Simulation summary

rev-vdW-DF2 predicts that SiH3CH3* dissociation into SiH2CH3* and H* on Si-terminated NbSi2(10-12) with 6.5 preadsorbed Br atoms per nm² (A = 1.53 nm²) (remark: the surface itself rearranges) has a breaking Si-H bond distance at the TS of 2.29 Å, a ν‡ (magnitude of the imaginary frequency, fixed slab) of 278 cm-1, a Q_ads^TS (Bader, net) of -0.64 e and an E_ZPE(TS) − E_ZPE(IS) of -0.09 eV.
HISS predicts that an O monovacancy near the interface of HfO2-capped, Ga-terminated GaAs(001) (2.3 Å into the amorphous HfO2 from interface 2, the lower cation-terminated (001) face of GaAs against HfO2, at a site bonded to 3 Hf) (remark: one site in one model; one charge is only metastable; the defect moves or rebonds away from this site; not converged with the cell's size; a charge may be bound only by the small cell; a lower structure may be missing; the same calculation in HSE06 missed its lab check) has a defect transition level (+2/+1) above EV of GaAs of 2.78 eV.